ordered GeSe<sub>0.75</sub>S<sub>0.25</sub> (space group P-1, No. 2), substitutional Sb impurity at the Se site, an ordered alloy, on the 2i site with 3 Ge neighbours at a mean 2.57 Å by DFT-HSE06 => distance from the Sb atom to its nearest neighbour, Ge (charge 0) 2.71 Å, displacement of the Sb atom from the lattice site (charge 0) 0.13 Å, distance from the Sb atom to its nearest neighbour, Ge (charge -1) 2.69 Å, displacement of the Sb atom from the lattice site (charge -1) 0.14 Å